Calculated properties

aqueous-phase [GaF4(H2O)2]−, singlet with an octahedral ligand arrangement by ωB97M-V/SMD//B3LYP-D4 with no outer waters -> smallest WBI between Ga and a bonded F atom 0.48, highest Wiberg bond index (WBI) between Ga and F 0.50, WBI for the Ga–O_water bond 0.28